LAK on r2SCAN geometries run on amorphous InGaZnO₄ with a low mass density of 5.53 g cm⁻³, In atom (bonded to 4 O; to 5 O without the defect; 3.31 Å from the defect) at an O vacancy holding one H (charge -1; as H on metal; the missing O was bonded to 2 In and 1 Zn; nearest metals Zn at 1.7 Å, In at 1.7 Å, In at 2.3 Å, Zn at 3.2 Å and In at 3.3 Å) (remark: such values missed their lab check, which had only other elements; a learned potential made the glass; metals trap two of the electrons, and in HSE06 such forms are almost never as stable as charge +1; the sign means little, as η is near 1) finished: ¹¹⁵In C_Q = -232 MHz